Simulation summary

| crystal | space group | system | method | remark | substitution energy [eV] |
|---|---|---|---|---|---|
| Nb₃Mo | No. 225 | Mn at the Mo position (Mn_Mo), 1 out of 8 | r2SCAN+rVV10 | - | 0.64 |
| Cs₂Ge₃Te₅ | No. 12 | Sr at the Cs position (Sr_Cs), 1 out of 6 | MS1 | doubtful: it includes the strain energy of another functional's geometry | -0.70 |
| Mn₂CoAl | No. 216 | Sb at the Al position (Sb_Al), 1 out of 8 | AM05 | doubtful: it includes the strain energy of another functional's geometry | 1.18 |
| Hf3Ge2 | P4/mbm | Be substituting for Ge, 1 in 12 | DFT-HSE06 | - | 1.64 |
| VZn₇ | No. 225 | Hf at the vanadium position (Hf_V), 1 out of 4 | AM05 | doubtful: it includes the strain energy of another functional's geometry | 0.12 |
| BaGe₂As₂ | No. 105 | Se at the As position (Se_As), 1 out of 16 | DFT-HSE06 | - | -0.08 |
| Ti₅Sn₂ | No. 12 | vanadium at the Ti position (site 1 of 3), 1 out of 20 | MACE-MPA-0 (machine-learned potential) | - | 0.50 |
| padmaite (PdBiSe) | - | Sn at the Pd position (Sn_Pd), 1 out of 8 | DFT-PBEsol | - | 1.03 |
| Cu₇In | No. 225 | Mn at the Cu position (Mn_Cu) (next to 10 Cu and 2 In), 1 out of 28 | DFT-r2SCAN | - | 0.04 |
| LaPt₄Pd | No. 187 | In at the Pd position (In_Pd), 1 out of 6 | SevenNet-0 (machine-learned potential) | - | -0.27 |
| Co₅Sn₇ | No. 107 | Ru at the Co position (Ru_Co) (9-fold site), 1 out of 15 | r2SCAN+rVV10 | - | -0.19 |
| Hf2Nb2In | I4/mmm | Ag substituting for In, 1 in 5 | vdW-DF2 | doubtful: it includes the strain energy of another functional's geometry | 0.00 |
| Zn3SeTe2 | Pmm2 | As substituting for Te (site 2 of 3), 1 in 8 | DFT-PBEsol | - | 1.17 |
| epsilon-FeSi | P213 | Ni substituting for Fe, 1 in 16 | DFT-PBEsol | - | 0.12 |
| Sc₃NbO | No. 166 | Bi at the Nb position (Bi_Nb), 1 out of 7 | BEEF-vdW | doubtful: it includes the strain energy of another functional's geometry | -2.51 |
| ZnN₂O₆ | No. 205 | As at the N position (As_N), 1 out of 8 | DFT-r2SCAN | - | -1.97 |
| Ca2Nb2O7 | Fd-3m | K substituting for Ca, 1 in 8 | SevenNet-l3i5 (machine-learned potential) | - | 4.33 |
| gittinsite (CaZrSi₂O₇) | - | Sb at the Si position (Sb_Si), 1 out of 6 | DFT-r2SCAN | - | 6.75 |
| Hf₅Co₂Pt | No. 69 | Au at the Pt position (Au_Pt), 1 out of 4 | BEEF-vdW | doubtful: it includes the strain energy of another functional's geometry | 1.42 |
| chalcopyrite CuGaS2 | I-42d | Rh substituting for Ga, 1 in 8 | DFT (LDA) | doubtful: it includes the strain energy of another functional's geometry | 2.14 |
| NaCa₂AgBr₆ | No. 146 | In at the Ca position (In_Ca) (site 1 of 2), 1 out of 6 | DFT-HSE06 | doubtful: it includes the strain energy of another functional's geometry | 4.69 |
| TiCu₂Al | No. 225 | Nb at the Ti position (Nb_Ti), 1 out of 8 | r2SCAN+SOC | - | 0.91 |
| rutile GeO2 | P42/mnm | Pd substituting for Ge, 1 in 16 | SCAN+rVV10 | doubtful: it includes the strain energy of another functional's geometry | 4.02 |
| B₃P₂Sb | No. 44 | Ga at the B position (Ga_B) (next to 3 P and 1 Sb), 1 out of 27 | PET-MAD-S 1.6+D3(BJ) (machine-learned potential) | - | 0.93 |